Calculated properties

According to r²SCAN+D3(BJ), Ba5LaO6 [C2/m] has a DOS near E_F (about ±0.4 eV) of 0.193 states/eV per atom.